Simulation summary

Compound; Space group; Method; Remark; Wavenumber of the lowest-lying optical phonon at the Brillouin zone centre (negative if imaginary) [cm-1]
Au₄CuGa₂Sr; R3̄m; PBEsol; -; 42.23
Sn5SSe4; I4/mmm; PET-MAD-S 1.6 (machine-learned potential); -; -101.6
N₂S₂SeY₄; C2/m; PET-MAD-S 1.6+D3(BJ) (machine-learned potential); -; 101.0
HfAuCuIn; F-43m; PBEsol; -; 105.4
MgV2Cl6; C2/m; MACE-MPA-0+D3(BJ) (machine-learned potential); not the ground state; 82.79
PtTa₄; I4/m; PET-OMAD-S (machine-learned potential); -; 90.07
AsClSe; P2₁/m; rev-vdW-DF2; -; 65.14
CaCu₄Ni₂; I4/mmm; MACE-MPA-0 (machine-learned potential); -; 102.9
Au₂NiZn₃; P4/mmm; PET-OMat-S (machine-learned potential); -; 45.89
CoIr₂Sc₃; P3̄m1; r2SCAN; -; 72.13
BrF₃PdRb₂; Amm2; PBEsol; -; 48.79
FeGaV; I4mm; PBEsol; -; 209.2